- Hf1 O2 (P21/c), baddeleyite structure, axes a < b < c, β = 100°, in hydrostatic tension: r2SCAN Hf-O bond length (most elongated bond) at an average linear strain of 0% 2.231 Å, Hf-O bond length (most elongated bond) at an average linear strain of 0.8% 2.270 Å, Hf-O bond length (most elongated bond) at an average linear strain of 1.4% 2.301 Å, Hf-O bond length (most elongated bond) at an average linear strain of 1.7% 2.321 Å, Hf-O bond length (most elongated bond) at an average linear strain of 2% 2.341 Å, Hf-O bond length (most elongated bond) at an average linear strain of 2.5% 2.393 Å